Simulation summary

ωB97M-V//r2SCAN+rVV10 run on amorphous HfO2 with 6.7 OH per nm², trichloro(cyclopentadienyl)hafnium adsorbed on a full inhibitor layer of butanethiol (bound by BuSH + OH* → C4H9S* + H2O; 3.3 per nm²), 1.19 nm² cell (remark: not checked against measurements; includes a rearrangement of the surface; one patch of a glass that a learned potential made) finished: molecular E_ads, negative for exothermic adsorption = -1.57 eV
r2SCAN+rVV10 run on SiOCH, modeled as methylated amorphous SiO2 with 2.8 Si-CH3 and 1.4 OH per nm², bis(N,N'-diisopropylacetamidinato)manganese adsorbed on a full inhibitor layer of (dimethylamino)trimethylsilane (bound by SiMe3(NMe2) + H* → SiC3H9* + C2H7N; 0.7 per nm²), surface cell area 1.45 nm² (remark: not checked against measurements; one patch of a glass that a learned potential made; the slab may have a lower form) finished: molecular E_ads, negative for exothermic adsorption = -0.97 eV
rev-vdW-DF2//r2SCAN+rVV10 run on clean Ru(0001) surface, bis(ethylcyclopentadienyl)manganese adsorbed, surface cell area 1.01 nm² (remark: this method missed its lab check on desorption; crowded by its periodic images; the adsorbed molecule has a nearly broken bond; the gas's spin state is unsure) finished: molecular E_ads, negative for exothermic adsorption = -4.27 eV
optB88-vdW//r2SCAN+rVV10 run on TiN (100), bare, (cyclopentadienyl)indium adsorbed on a full inhibitor layer of butanethiol (bound by BuSH → C4H9S* + ½ H2; 5.6 per nm²), less one molecule per cell,, surface cell area 1.78 nm² (remark: not checked against measurements; its electronic state is in doubt; the reference layer relaxed to a lower form) finished: molecular E_ads, negative for exothermic adsorption = -0.51 eV
r2SCAN+rVV10 run on clean Cu(111) surface, (1-ethyl-1,4-cyclohexadiene)(ethylbenzene)ruthenium adsorbed on a full inhibitor layer of butanethiol (bound by BuSH → C4H9S* + ½ H2; 6.1 per nm²), surface cell area 1.48 nm² (remark: not checked against measurements) finished: molecular E_ads, negative for exothermic adsorption = -0.58 eV
rev-vdW-DF2//r2SCAN+rVV10 run on clean W(110) surface, (cyclopentadienyl)tris(dimethylamido)hafnium adsorbed on a full inhibitor layer of aniline (bound by aniline → C6H6N* + ½ H2; 2.7 per nm²), less one molecule per cell,, surface cell area 1.48 nm² (remark: not checked against measurements; its electronic state is in doubt) finished: molecular E_ads, negative for exothermic adsorption = -1.01 eV